Computed values

When hexagonal Mn12Nb2P7 (No. 174) is calculated with r²SCAN, the volume is 13 Å^3/atom.
When triclinic PuPbLi2Br8 (No. 2) is calculated with r2SCAN+rVV10, the me* at 23° from the (010) plane normal is 5.7 m₀ and the electron m* at 18° relative to the a axis is 27 m₀.